Crystal  Space group  Case  Functional  Relative volume variation [%]
tetragonal KSbF6  P42/mcm  at 10 GPa  GGA-PBEsol  -20.57
ZrNb2N3  P-3m1  at 6 GPa  GGA-PBEsol  -1.843
GdYbAl2O6  P-3m1  at 10 GPa  GGA-PBEsol  -4.713
Sr2FeVO6  P4/mmm  at 16 GPa  GGA-PBEsol  -7.423
natisite-type Li2TiGeO5  -  at 15 GPa  GGA-PBEsol  -11.24
GaAlP2  P3m1  at 0.5 GPa  GGA-PBE  -0.614
IrCoNiSi6  I4mm  at 12 GPa  GGA-PBE  -6.260
YNbO4  P-4m2  at 12 GPa  GGA-PBEsol  -5.667
TiRuO3  R3c  at 7.5 GPa  r²SCAN  -2.958
AgCuCl2  R-3m  at 12 GPa  GGA-PBEsol  -13.00
IrCu5  R-3m  at 3 GPa  GGA-PBEsol  -1.761
YInAlN3  P4mm  at 12 GPa  GGA-PBEsol  -5.716
2H-WSe2  -  at 2 GPa  PBE+D3(BJ)  -3.361
ScCu2  I4/mmm  at 2.5 GPa  GGA-PBEsol  -2.081
Ta3NbS10  P4mm  at 4 GPa  GGA-PBE  -7.924
WReS4  P-6m2  at 6 GPa  rev-vdW-DF2  -8.973